Simulation summary

- trigonal CuScS2 [P3m1]: DFT-HSE06 (remark: without LO-TO splitting) ω_max(Γ) 368 cm-1